Cu₂Al₃ (space group P3̄m1), Al-rich by 0.2 at.% by PBEsol + dilute-defect thermodynamics (remark: the same calculation in r2SCAN missed its lab check on diffusion in compounds; a lower path may exist) => effective activation energy for Cu-vacancy-mediated diffusion in the basal plane at 300 °C (formation + migration) 1.76 eV, Q_eff ⊥ c (300 °C, Al antisite-vacancy pair, formation + migration) 2.21 eV, Q_eff ⊥ c (300 °C, Cu antisite-vacancy pair, formation + migration) 1.53 eV, Q_eff for basal-plane diffusion via divacancies at 300 °C, E_f + Em 1.23 eV